Calculated properties

Q: What does ωB97X-D3(BJ) give for the transition state of the gas-phase oxidative addition Mo(EtCp)2 + H2 → MoH2(EtCp)2 (triplet path)?
A: The r_H–H (bond being broken) is 1.30 Å, the H-H Mayer bond order (breaking bond) is 0.20, the length of the shorter forming Mo–H bond is 1.70 Å, the Mayer bond order of the shorter Mo-H bond being formed is 0.72, the Mo-H bond distance, longer forming bond is 1.71 Å and the Mo-H Mayer bond order of the longer forming bond is 0.72.